Simulation summary

PBEsol run on RhPoBr, neutral Po vacancy in a sheet, 36-atom cell, from the pure elements finished: E_form = 2.74 eV
PBEsol run on AlPt2CaGe (P4/nmm), neutral Ca-on-Al antisite defect, 30-atom cell, from the pure elements finished: E_form = 1.47 eV
LDA run on Pb3SSe2 (P-1), neutral Pb interstitial, 24-atom cell, from the pure elements finished: E_form = 2.88 eV
MACE-MPA-0 (machine-learned potential) run on GaFe4Ge3 (R3), neutral B in an interstitial position, 32-atom cell, from the pure elements finished: E_form = 1.13 eV